Computed values

* β-Sn [I4_1/amd, no. 141]: PBEsol a-axis length 5.824 angstrom, unit-cell parameter c 3.166 angstrom, volumetric mass density 7.344 g cm⁻³, average nearest-neighbor distance ⟨d_NN⟩ 3.017 angstrom [experiment: a = 5.83 Å (β), density 7298.4 kg/m³ (β, 288 K)]
* Mo9PtNiCu [P4mm, no. 99]: PBEsol a-axis length 3.875 angstrom, unit-cell parameter c 11.59 angstrom, volumetric mass density 11.27 g cm⁻³, average nearest-neighbor distance ⟨d_NN⟩ 2.711 angstrom, shortest bond length from Cu to its first coordination sphere 2.718 angstrom, longest Cu–neighbour distance in the first coordination sphere 2.740 angstrom
* FeCo2Pd [P4mm, no. 99], +3.6% (110) biaxial strain: PBE a-axis length 2.624 angstrom, unit-cell parameter c 7.375 angstrom, volumetric mass density 9.189 g cm⁻³, average nearest-neighbor distance ⟨d_NN⟩ 2.484 angstrom, shortest bond length from Fe to its first coordination sphere 2.508 angstrom, longest Fe–neighbour distance in the first coordination sphere 2.783 angstrom
* NaAgCl2 [P3m1, no. 156]: PBEsol a-axis length 3.946 angstrom, unit-cell parameter c 18.70 angstrom, volumetric mass density 3.985 g cm⁻³, average nearest-neighbor distance ⟨d_NN⟩ 2.750 angstrom
* TiCu [P-6m2, no. 187], at 7.5 GPa: PBEsol a-axis length 2.594 angstrom, unit-cell parameter c 4.471 angstrom, volumetric mass density 7.104 g cm⁻³, average nearest-neighbor distance ⟨d_NN⟩ 2.594 angstrom, shortest bond length from Cu to its first coordination sphere 2.594 angstrom, longest Cu–neighbour distance in the first coordination sphere 2.691 angstrom [experiment: TiCu (amorphous) at ambient pressure: density 6.25 g/cm³]
* Al3PAs2 [P3m1, no. 156], -0.5% (0001) biaxial strain: PBEsol a-axis length 3.947 angstrom, unit-cell parameter c 9.745 angstrom, volumetric mass density 3.306 g cm⁻³, average nearest-neighbor distance ⟨d_NN⟩ 2.407 angstrom, shortest bond length from P to its first coordination sphere 2.371 angstrom, longest P–neighbour distance in the first coordination sphere 2.398 angstrom
* BiSbSTe2 [R3m, no. 160]: PBE+D3(BJ) a-axis length 4.197 angstrom, unit-cell parameter c 28.93 angstrom, volumetric mass density 6.978 g cm⁻³, average nearest-neighbor distance ⟨d_NN⟩ 2.927 angstrom, shortest bond length from Bi to its first coordination sphere 3.026 angstrom, longest Bi–neighbour distance in the first coordination sphere 3.278 angstrom
* FeVO3 [R3c, no. 161], -1.5% (0001) biaxial strain: r2SCAN a-axis length 4.973 angstrom, unit-cell parameter c 13.78 angstrom, volumetric mass density 5.224 g cm⁻³, average nearest-neighbor distance ⟨d_NN⟩ 1.934 angstrom, shortest bond length from Fe to its first coordination sphere 1.978 angstrom, longest Fe–neighbour distance in the first coordination sphere 2.138 angstrom
* W3Mo5N8 [Cm, no. 8], +2% (001) biaxial strain: PBE a-axis length 10.15 angstrom, unit-cell edge length b 5.862 angstrom, unit-cell parameter c 5.627 angstrom, volumetric mass density 11.35 g cm⁻³, average nearest-neighbor distance ⟨d_NN⟩ 2.168 angstrom, shortest bond length from W to its first coordination sphere 2.139 angstrom
* HgSnSeTe [Ima2]: PBE a-axis length 7.238 angstrom, unit-cell edge length b 7.666 angstrom, unit-cell parameter c 8.580 angstrom, volumetric mass density 7.337 g cm⁻³, average nearest-neighbor distance ⟨d_NN⟩ 2.864 angstrom, shortest bond length from Se to its first coordination sphere 2.735 angstrom
* Hg2AsI [R3m, no. 160], +1.6% (0001) biaxial strain: PBEsol a-axis length 4.573 angstrom, unit-cell parameter c 22.65 angstrom, volumetric mass density 7.323 g cm⁻³, average nearest-neighbor distance ⟨d_NN⟩ 2.689 angstrom, shortest bond length from As to its first coordination sphere 2.530 angstrom, longest As–neighbour distance in the first coordination sphere 2.642 angstrom
* FeCoSn2 [P6/mmm, no. 191]: PBE a-axis length 5.286 angstrom, unit-cell parameter c 8.712 angstrom, volumetric mass density 8.322 g cm⁻³, average nearest-neighbor distance ⟨d_NN⟩ 2.619 angstrom, shortest bond length from Fe to its first coordination sphere 2.643 angstrom, longest Fe–neighbour distance in the first coordination sphere 2.717 angstrom